Computed values

1. As2Se3 (C2/m, No. 12), Ag-for-As substitution, 4i lattice site, nearest-neighbour shell of 6 Se atoms, mean separation 2.68 Å: r2SCAN+rVV10 Bader charge on Ag for defect charge state q = -1 0.40 e, Bader charge on Ag for defect charge state q = -2 0.33 e, Bader charge on Ag for defect charge state q = -4 0.32 e
2. ordered Mg0.125Zn0.875Se (F-43m, No. 216), Ag-for-Zn substitution, ordered alloy, Wyckoff position 4b, coordinated by 4 Se at an average distance of 2.47 Å: r2SCAN Bader charge on Ag for defect charge state q = -1 0.30 e
3. CdTe, Ag-for-Cd substitution: r2SCAN+rVV10 Bader charge on Ag for defect charge state q = 0 0.15 e, Bader charge on Ag for defect charge state q = -1 0.13 e